First-principles data

Formula & Symmetry & Case & Method & E$_{vac}$ − E$_F$ [eV] \\
\hline
Ta2C & P-3m1 & (10-12) surface & r2SCAN & 4.15 \\